Computed values

r2SCAN+rVV10 gives a short-circuited RuAl(110)/Hf0.5Zr0.5O2(001)/RuAl(110) capacitor with a ferroelectric Pca2_1 film (8 cation planes thick, ordered alloy, CsCl-type RuAl strained to fit the film, abrupt single-domain model, polarization counted from cubic fluorite, with 1/2 N added for each outermost cation at its top interface, polarized toward the top interface, at the interface that the polarization points toward) (remark: not checked against measurements) an areal number density of film O to electrode Al contacts of 7.6 per nm², a shortest contact distance between film O and electrode Al atoms of 1.81 angstrom, a mean contact distance between the film's oxygen and the electrode's aluminum atoms of 1.93 angstrom, an areal number density of film N to electrode Al contacts of 3.8 per nm², a shortest contact distance between film N and electrode Al atoms of 1.85 angstrom and a mean contact distance between the film's nitrogen and the electrode's aluminum atoms of 1.92 angstrom.